Q: What does r²SCAN+rVV10 give for a 4-atom manganese nucleus on the surface of monolayer MoTe2 (lowest-energy structure found, unreacted with the surface) (remark: this method missed its lab check; rests on an intact structure that is metastable against reacting with the surface)?
A: The binding energy per atom relative to free atoms (positive = bound) is 1.59 eV and the E_frag (2 + 2 atoms, fragments adsorbed) is -0.40 eV.